* In₂CuAgS₄ [I-42m, #121], shear strain of +2.25% between the [001] and [110] directions: PBEsol energy relative to the unstrained structure 1.029 meV atom⁻¹, shearing stress (τ) 0.657 GPa
* ZrAgP₂ [P4/nmm, #129]: MACE-MPA-0 (machine-learned potential) E_f -0.6 eV atom⁻¹